Crystal, Symmetry, System, Method, Remark, Result
amorphous InGaZnO_x (In/Ga/Zn molar ratio 1/2/1), -, "O atom (bonded to 2 In and 1 Ga; 3.45 Å from the defect) at an O vacancy with two H 2.2 and 4.7 Å away (charge +2; as one H on metal and a hydroxyl; the missing O was bonded to 2 In, 1 Ga and 1 Zn; the metals nearest to the vacant site are Zn at 2.0 Å, Ga at 2.1 Å, In at 2.5 Å, In at 2.9 Å and Ga at 3.2 Å)", r2SCAN, such values missed their lab check; a learned potential made the glass, oxygen-17 quadrupolar coupling C_Q 4.91 MHz; quadrupole asymmetry parameter η 0.17
SiC, F-43m, "B on C's site at the C core of the Lomer edge dislocation, Burgers vector 1/2⟨110⟩, line along ⟨110⟩, glide plane (001), core structure: 5/7 ring, one defect per 12.3 Å of line", r2SCAN, this method missed its lab check in Si; the crystal between the cell's cores is strongly sheared, "Eb to the dislocation (Eb > 0 attractive), EF − E_VBM = 0.34 eV 1.66 eV; Eb to the dislocation (Eb > 0 attractive), EF − E_VBM = 1.66 eV 1.06 eV"
bare wurtzite ZnO(10-10), -, "ordered monolayer of the phosphonic acid C11H23O3P (R-PO(OH)2 → RPO3H* + H*, R = undec-10-enyl, H* on a surface anion), 2.39 molecules per nm², 2 per cell", rev-vdW-DF2, "this kind of calculation missed its lab check; such changes were mostly too negative; protons moved, so the layer isn't quite the equation's product", "work function shift relative to the uncoated surface, from the vacuum potential step in the absence of band bending 0.02 eV"
a-InGaZnO4 obtained at a quenching rate of 3 K ps⁻¹, -, O atom (of those within 4 Å) whose 1s level changes most at an O vacancy holding two H (charge 0), r²SCAN ΔSCF, not checked against measurements; a learned potential made the glass; some sites include a lasting rearrangement of the glass, "avg. ΔBE(O 1s) (8 sites, vs. mean O BE of the defect-free film) -0.17 eV; O 1s chemical shift with respect to the average O 1s binding energy in the defect-free film, lowest of 8 sites -0.68 eV; O 1s core-level binding energy shift relative to the O average in the defect-free film (maximum over 8 sites) 0.25 eV; 1σ of the O 1s CLS (N = 8 sites) 0.35 eV"
clean α-Al2O3(0001) surface, -, "surface Al atom (bonded to 5 O; 1.5 Å below the adsorbate-free surface's top heavy atom) beside the adsorbed product of the step BCl3 → BCl2* + Cl*, coverage 0.73 per nm²", PBEsol ΔSCF on r²SCAN+rVV10 geometries, "its lab check passed, but had no case like this; the product may have lower forms", ΔBE(Al 2p3/2) vs. the substrate peak 0.14 eV
model 2 of the a-HfO2/a-SiO2 interface with a nearby O vacancy and added N, -, 1.0 Å into the amorphous HfO2 from interface 1, r2SCAN, one site in one model; the same calculation in HSE06 missed its lab check, "trap energy ET − EV for the +2/0 transition, with respect to the a-HfO2 valence band 1.09 eV; trap energy ET − EV for the 0/-1 transition, with respect to the a-HfO2 valence band 1.25 eV"
baddeleyite (zirconia), -, "fluorine substituting for oxygen next to strontium substituting for zirconium, charge 0, spin 1/2, on the O site with 3 Zr at a mean 2.09 Å, about C1 symmetry, nucleus: Zr with 7 O at 2.05 to 2.25 Å, 3.12 Å from the atom with the most spin", r²SCAN on HSE06 geometries, this charge is never the stable one; the isotropic part lacks core polarization; in a test radical the isotropic part was over 25% off the all-electron value, "b(⁹¹Zr) (axial hf coupling, A∥ = a + 2b) 0.21 MHz"
"β-Si3N4(0001) (6.0 OH/nm², 6.0 NH/nm²)", -, "surface O atom (bonded to Si, and to Ti of the adsorbate; accepting an H bond from N; 0.1 Å above the adsorbate-free surface's top heavy atom) beside reacted Ti(NMe2)4 (turned into C8H25N4Ti (with H from the slab, on O)), coverage 0.67 per nm²", HSE06 ΔSCF on r²SCAN+rVV10 geometries, "its lab check passed, but had no case like this; the surface is metastable, as it has a lower form; other products may be lower", "O 1s binding energy (referenced to the vacuum level of the adsorbate-free surface, calibrated to one measured line) 535.53 eV"
cubic scandium oxide, -, "scandium vacancy, on the Sc site with 6 O neighbours at a mean 2.12 Å, net spin 1 μB at charge -2 and 0 μB at charge -3", HISS, one charge is never the lowest (negative U); such values missed their lab check, "Franck–Condon relaxation energy in charge state -2 after a vertical transition from charge state -3 1.43 eV; Huang–Rhys S of the final charge state -2 after a vertical transition at the geometry of charge state -3 27; energy of the effective phonon mode at charge -2, 1D configuration coordinate for the -2/-3 transition 48 meV; Franck–Condon relaxation energy in charge state -3 after a vertical transition from charge state -2 1.50 eV; Huang–Rhys S of the final charge state -3 after a vertical transition at the geometry of charge state -2 26; energy of the effective phonon mode at charge -3, 1D configuration coordinate for the -2/-3 transition 53 meV"
clean rutile TiO2(110), -, "ordered monolayer of the sulfonic acid C18H38O3S (R-SO3H → RSO3* + H*, R = octadecyl, H* on a surface anion), 2.61 molecules per nm², 1 per cell", rev-vdW-DF2, this kind of calculation missed its lab check; sensitive to the slab's thickness; such changes were mostly too negative, "work function shift relative to the uncoated surface, from the vacuum potential step in the absence of band bending -1.06 eV"
bixbyite yttrium oxide, -, "hafnium substituting for yttrium, charge -1, on the Y site with 6 O at 2.25 to 2.33 Å, atom: Hf with 6 O at 2.08 to 2.76 Å, part of the defect", r2SCAN, -, ground-state Bader charge of Hf 1.78 e
hafnium oxide, "Pca21, no. 29", "aluminum substituting for hafnium, net spin 1 μB at charge 0 and 0 μB at charge -1", HISS, the same atoms are lower as another defect; this method missed its lab check, charge-state transition level (0/-) referenced to the VBM 1.60 eV; charge-state transition level (0/-) under the CBM 5.37 eV
surface reaction OC(O)CHC(O)O* + O* ⟶ OC(O)CC(O)O* + OH* on the Pt(111) slab, -, -, RPBE//rev-vdW-DF2, -, activation energy relative to the separately adsorbed reactants 1.57 eV
step Al(N(CH3)2)2(EtCp)* ⟶ Al(N(CH3)2)2* + (EtCp)* over Al-terminated NiAl(100), -, -, harmonic transition-state theory on rev-vdW-DF2, "this method missed its lab check on barriers; the barrier may be far too high, as the path may not begin at the reactant's lowest pose; an earlier saddle may be higher; no saddle was found on the path", log10 of the backward rate constant in site⁻¹ s⁻¹ at 300 °C and unit coverages 5.3; log10 of the reactive sticking coefficient at 300 °C 0.0
H_i in a-In-Y-O (In:Y = 5:1), -, "mean over sites, Fermi level at the conduction band minimum, against ½H2", HISS, "a learned potential made the glass; not checked against measurements; some of its traps are shallow in r2SCAN, and may ionise in a larger cell", formation energy of the defect in the -1 charge state 0.47 eV
amorphous In-Zn-O with In:Zn = 1:1, -, "In atom (bonded to 5 O; to 6 O without the defect; 2.32 Å from the defect) at an O vacancy (charge +2; the missing O was bonded to 2 In and 2 Zn; nearest metals Zn at 2.1 Å, Zn at 2.2 Å, In at 2.3 Å, In at 2.8 Å and In at 3.3 Å)", HSE06 on r²SCAN geometries, "such values missed their lab check, which had only other elements; a learned potential made the glass", quadrupole coupling constant C_Q of ¹¹⁵In 149 MHz
clean CoSi2(111) surface with Si–Co–Si trilayer termination, -, "surface Si atom (bonded to 3 Co and Si, and to Co of the adsorbate; 0.1 Å above the adsorbate-free surface's top heavy atom) beside intact adsorbed Co2(CO)8, coverage 0.91 per nm²", PBEsol ΔSCF on r²SCAN+rVV10 geometries, "its lab check passed, but had no case like this; at best metastable, as a reacted form is lower", "EB(Si 2p3/2) (EF = 0, calibrated to one experimental line) 99.45 eV; ΔBE(Si 2p3/2) vs. the substrate peak -0.12 eV"
"α-quartz SiO2 (10-10) slab, vicinal silanol coverage 7.6 nm⁻²", -, "etch step (*O)3Si(OH) + HF(g) → (*O)2SiF(OH) + *OH (HF breaking the Si-O back bond), 1.31 nm² cell", r²SCAN+rVV10, -, "shift in the cell's outward dipole moment in the adsorbed-product state, referenced to the surface before the step -0.01 e Å"
intermetallic PtAl, "P213, no. 198", "disorder due to antisite defects, long-range order parameter 0.00, where 1 is ordered and 0 random, atoms at rest, averaged over directions", r²SCAN + Kubo-Greenwood on PBEsol geometries, "not checked against measurements; the lattice partly rebuilt itself on relaxing; a cell changed shape, which a film might not allow; not fully relaxed", ρ_res 136 uOhm cm
amorphous Ga-Zn oxide (Ga:Zn = 2:1), -, "Ga atom (bonded to 5 O; to 4 O without the defect; 3.70 Å from the defect) at interstitial H (charge -1; as H on metal; nearest metals Ga at 1.6 Å, Zn at 1.8 Å, Ga at 3.0 Å, Ga at 3.1 Å and Ga at 3.2 Å)", LAK on r²SCAN geometries, such values missed their lab check; a learned potential made the glass; usually not the lowest form at this charge; includes a lasting rearrangement of the glass, C_Q(⁷¹Ga) 15.0 MHz
wurtzite gallium nitride, -, "beryllium substituting for gallium next to a fluorine interstitial defect, charge -1, spin 1/2, about Cs symmetry, nucleus: Ga with 4 N at 1.92 to 1.96 Å, 1.92 Å from the atom with the most spin, mean of 2 alike", PBEsol on HSE06 geometries, -, ⁶⁹Ga quadrupolar coupling constant CQ 18.5 MHz; site spin magnetisation (Voronoi-cell integration) -0.003 electrons
clean Si(100)-p(2×2) (buckled dimers) + 13.5 F/nm², -, "one impact of a neutral 50 eV Ar atom, incident along the normal, aimed at a point 0.1 Å from the middle of the widest gap between the top atoms, on a line that passes 1.44 Å from F 0.5 Å below the top and 0.89 Å from Si 3.5 Å below the top, slab at 0 K, at the moment of the greatest force on the projectile", r2SCAN, "not checked against measurements; one trajectory, not a mean", "E_pot − E_pot(slab at rest, projectile at ∞) 24.05 eV"
amorphous In-Ga-O with In:Ga = 1:5, -, "In atom (bonded to 5 O and 1 H; to 5 O without the defect; 1.88 Å from the defect) at an O vacancy holding one H (charge -1; as H on metal; the missing O was bonded to 1 In and 2 Ga; nearest metals In at 1.9 Å, Ga at 2.0 Å, Ga at 2.8 Å, Ga at 3.5 Å and Ga at 3.6 Å)", r2SCAN, "not checked against measurements; a learned potential made the glass; it may ionize in a larger cell; metals trap two of the electrons, and in HSE06 such forms are almost never as stable as charge +1; without the cell's charged background, about 0.2 eV higher per unit of positive charge; with the core hole its sign may differ", In 1s BE shift (initial state only) vs. mean In BE of the defect-free film 0.23 eV; initial-state In 1s core-level binding energy shift relative to the same atom in the defect-free structure 0.35 eV
titanium diboride, "P6/mmm, no. 191", "lanthanum diffusion by exchange with a vacancy, on Ti's site, paired with a vacancy of Ti", r2SCAN, this method missed its lab check; may not be converged with the cell's size, diffusion activation energy at constant vacancy concentration 5.43 eV